First-principles data

Rb2TaSCl5 (I4mm), As substituting for S, 1 in 4
functional: MACE-MPA-0 (machine-learned potential)
substitution energy: 2.3 eV

Sc2Se3 (R-3m), Br replacing Se (BrSe) (6-fold site), 1/21 substitution
functional: PET-MAD-S 1.6+D3(BJ) (machine-learned potential)
substitution energy: 0.4 eV

GaKPo2 (I4/mcm), Ge replacing Ga (GeGa), 1/8 substitution
functional: DFT-r2SCAN
remark: doubtful
substitution energy: 1.0 eV

Cs3MgH5 (I4/mcm), Bi substituting for Mg, 1 in 4
functional: DFT-PBEsol
substitution energy: 2.7 eV

IrO6Sc3 (R-3), Y replacing Sc (YSc), 1/12 substitution
functional: DFT-r2SCAN
substitution energy: 0.1 eV

Ba2CaSrTe4 (P2/m), Br replacing Te (BrTe) (next to 3 Ba, 2 Ca and 1 Sr), 1/16 substitution
functional: DFT-PBEsol
substitution energy: -0.3 eV

B4Nb3 (C2/m), Zr replacing Nb (ZrNb) (7-fold site), 1/15 substitution
functional: DFT-PBEsol
substitution energy: 0.0 eV

AgMg2Pt9 (P4/mmm), Li replacing Mg (LiMg), 1/4 substitution
functional: PET-OMAD-S (machine-learned potential)
substitution energy: 0.8 eV

Al6SrZn2 (P4/mmm), K replacing Sr (KSr), 1/4 substitution
functional: GAM
remark: doubtful: it includes the strain energy of another functional's geometry
substitution energy: 1.6 eV

Ge2Nb5Sb (Fmmm), As replacing Sb (AsSb), 1/4 substitution
functional: rev-vdW-DF2
remark: doubtful: it includes the strain energy of another functional's geometry
substitution energy: -0.7 eV

Ca3Pt4Zn7 (P-1), Mg replacing Zn (MgZn) (next to 3 Pt and 5 Zn), 1/14 substitution
functional: DFT-HSE06
substitution energy: -0.1 eV

Ge2SSe7Sn2 (Pm), Ga replacing Ge (GaGe) (next to 2 S and 4 Se), 1/4 substitution
functional: SevenNet-l3i5+D3(BJ) (machine-learned potential)
substitution energy: -0.4 eV

Bi2CuZr6 (P31m), As replacing Bi (AsBi), 1/6 substitution
functional: DFT-PBEsol
substitution energy: -1.4 eV

AgInSe2 (R-3m), Ta replacing Ag (TaAg), 1/13 substitution
functional: DFT-r2SCAN
substitution energy: -0.2 eV

PPd3Sr (C2/m), Au replacing Pd (AuPd) (12-fold site), 1/18 substitution
functional: MACE-MPA-0 (machine-learned potential)
substitution energy: 0.5 eV

Ta4WTe10 (Cm), Br substituting for Te (site 5 of 10), 1 in 30
functional: optB88-vdW
remark: doubtful: it includes the strain energy of another functional's geometry
substitution energy: -1.0 eV